Crystal, Case, Functional, Remark, ⁷¹Ga NMR quadrupolar coupling parameter C_Q [MHz]
amorphous In-Ga-Zn oxide (In:Ga:Zn = 1:3:6), "Ga atom (bonded to 4 O; 3.39 Å from the defect) at interstitial H (charge -1; as H on metal; nearest metals Zn at 1.6 Å, Zn at 1.6 Å, In at 2.7 Å, Zn at 3.1 Å and Zn at 3.2 Å)", HSE06 on r2SCAN geometries, such values missed their lab check; a learned potential made the glass; usually not the lowest form at this charge; includes a lasting rearrangement of the glass, 9.1